{"compound": "amorphous Ga-Zn oxide (Ga:Zn = 5:1)", "system": "Ga atom (with a share of the trapped electrons; neighbours O at 1.89, 1.91 and 1.96 Å; nearest metal Ga at 2.50 Å; 1.57 Å from the defect) at an O vacancy (charge 0; the missing O was bonded to 3 Ga; nearest metals Ga at 1.6 Å, Ga at 1.6 Å, Ga at 2.9 Å, Zn at 3.7 Å and Ga at 3.7 Å)", "method": "r2SCAN meta-GGA", "remark": "such values missed their lab check; a learned potential made the glass", "quadrupole coupling C_Q of ⁷¹Ga [MHz]": -28.6, "field-gradient asymmetry η": 0.35}
{"compound": "amorphous Ga2O3", "system": "Ga atom (bonded to 6 O at 1.92 to 2.12 Å), defect-free, quenched sample 7", "method": "HSE06 on r²SCAN geometries", "remark": "such values missed their lab check; a learned potential made the glass", "quadrupole coupling C_Q of ⁷¹Ga [MHz]": -18.2}
{"compound": "a-In-Ga-O (cation ratio In:Ga = 1:5)", "system": "Ga atom (bonded to 5 O; 3.79 Å from the defect) at an O vacancy (charge +2; the missing O was bonded to 1 In and 2 Ga; nearest metals Ga at 1.9 Å, In at 2.2 Å, Ga at 2.3 Å, Ga at 3.2 Å and Ga at 3.3 Å)", "method": "HSE06 on r²SCAN geometries", "remark": "such values missed their lab check; a learned potential made the glass", "quadrupole coupling C_Q of ⁷¹Ga [MHz]": 15.9}
{"compound": "a-In-Ga-O (cation ratio In:Ga = 1:2)", "system": "Ga atom (bonded to 4 O; 3.61 Å from the defect) at interstitial H (charge -1; as H on metal; nearest metals Ga at 1.8 Å, In at 2.0 Å, In at 2.1 Å, Ga at 3.0 Å and Ga at 3.6 Å)", "method": "LAK on r²SCAN geometries", "remark": "such values missed their lab check; a learned potential made the glass; usually not the lowest form at this charge", "quadrupole coupling C_Q of ⁷¹Ga [MHz]": -15.9}
{"compound": "a-In-Ga-O (cation ratio In:Ga = 3:1)", "system": "Ga atom (bonded to 4 O at 1.83 to 1.93 Å), sample 6, generated by quenching, no defect introduced", "method": "HSE06 on r²SCAN geometries", "remark": "such values missed their lab check; a learned potential made the glass", "quadrupole coupling C_Q of ⁷¹Ga [MHz]": -12.2}
{"compound": "amorphous indium gallium zinc oxide with an atomic ratio of In:Ga:Zn = 1:4:1", "system": "Ga atom (bonded to 4 O at 1.82 to 1.86 Å) (the lower in coupling of 2 such), sample 7, generated by quenching, no defect introduced", "method": "r2SCAN meta-GGA", "remark": "such values missed their lab check; a learned potential made the glass", "quadrupole coupling C_Q of ⁷¹Ga [MHz]": 4.5, "field-gradient asymmetry η": 0.85}
{"compound": "amorphous indium gallium zinc oxide with an atomic ratio of In:Ga:Zn = 3:1:1", "system": "Ga atom (bonded to 4 O at 1.80 to 1.92 Å), sample 7, generated by quenching, no defect introduced", "method": "HSE06 on r²SCAN geometries", "remark": "such values missed their lab check; a learned potential made the glass", "quadrupole coupling C_Q of ⁷¹Ga [MHz]": 25.0}
{"compound": "a-Ga-Zn-O (cation ratio Ga:Zn = 2:1)", "system": "Ga atom (bonded to 4 O; 3.39 Å from the defect) at an O vacancy with one H 2.6 Å away (charge -1; as H on metal; the missing O was bonded to 3 Ga; the metals nearest to the vacant site are Ga at 1.4 Å, Ga at 1.6 Å, Ga at 2.2 Å, Ga at 3.4 Å and Zn at 3.4 Å)", "method": "LAK on r²SCAN geometries", "remark": "such values missed their lab check; a learned potential made the glass; metals trap two of the electrons", "quadrupole coupling C_Q of ⁷¹Ga [MHz]": 19.2}
{"compound": "a-Ga-Zn-O (cation ratio Ga:Zn = 1:1)", "system": "Ga atom (bonded to 4 O; 3.21 Å from the defect) at an O vacancy holding two H (charge +2; as one H on metal and a hydroxyl; the missing O was bonded to 2 Ga and 1 Zn; nearest metals Ga at 1.7 Å, Ga at 1.9 Å, Zn at 2.3 Å, Zn at 2.7 Å and Ga at 3.4 Å)", "method": "LAK on r²SCAN geometries", "remark": "such values missed their lab check; a learned potential made the glass", "quadrupole coupling C_Q of ⁷¹Ga [MHz]": 10.4}
{"compound": "amorphous In-Ga-Zn oxide (In:Ga:Zn = 2:3:1)", "system": "Ga atom (bonded to 5 O; 3.20 Å from the defect) at interstitial H (charge -1; as a hydroxyl; nearest metals Ga at 2.4 Å, Zn at 2.6 Å, In at 2.8 Å, Ga at 3.0 Å and Ga at 3.1 Å)", "method": "HSE06 on r²SCAN geometries", "remark": "such values missed their lab check; a learned potential made the glass; metals trap two of the electrons, and in HSE06 such forms are almost never as stable as charge +1; includes a lasting rearrangement of the glass", "quadrupole coupling C_Q of ⁷¹Ga [MHz]": 19.0}
{"compound": "a-In-Ga-O (cation ratio In:Ga = 2:1)", "system": "Ga atom (bonded to 4 O; 2.73 Å from the defect) at an O vacancy (charge +2; the missing O was bonded to 2 In and 1 Ga; nearest metals Ga at 2.0 Å, In at 2.3 Å, In at 2.5 Å, Ga at 2.7 Å and In at 3.0 Å)", "method": "LAK on r²SCAN geometries", "remark": "such values missed their lab check; a learned potential made the glass", "quadrupole coupling C_Q of ⁷¹Ga [MHz]": 26.4}
{"compound": "amorphous InGaZnO4 generated with a cooling rate of 3 K/ps", "system": "Ga atom (neighbours O at 1.82, 1.95 and 1.98 Å; H at 1.56 Å; nearest metal Zn at 3.08 Å; 1.56 Å from the defect) at an O vacancy holding one H (charge -1; as H on metal; the missing O was bonded to 3 Ga; nearest metals Ga at 1.7 Å, Ga at 2.0 Å, Ga at 2.2 Å, Ga at 3.0 Å and Zn at 3.3 Å)", "method": "LAK on r²SCAN geometries", "remark": "such values missed their lab check; a learned potential made the glass; metals trap two of the electrons, and in HSE06 such forms are almost never as stable as charge +1", "quadrupole coupling C_Q of ⁷¹Ga [MHz]": 27.4, "field-gradient asymmetry η": 0.84}